Computed values

* hexagonal rubidium silver telluride (Rb5AgTe3) [P-62m], at 4 gigapascals: PBEsol electron band mass 0.22 m_e
* monoclinic ordered CdScIn0.5Ga0.5O4 [C2/m], ε_biax = -1% in the (010) plane: WC electron band mass 0.25 m_e
* orthorhombic cadmium zinc oxide (CdZn6O7) [Imm2]: mBJ electron band mass 0.32 m_e
* Pb2AlNbO6 [Pmm2]: PBEsol (remark: doubtful) electron band mass 1.19 m_e